Simulation summary

Compound	Theory	Remark	Relative energy of substitutional P, referenced to the most stable P state there [eV]	Excess energy of the P_Cu–V_Cu defect complex over the most favorable P state there [eV]	Interstitial or interstitialcy P defect energy, with the most stable P state there as zero [eV]
P diffusion in the Cu bulk	RPBE	the same calculation in r2SCAN missed its lab check	0.00	0.78	1.87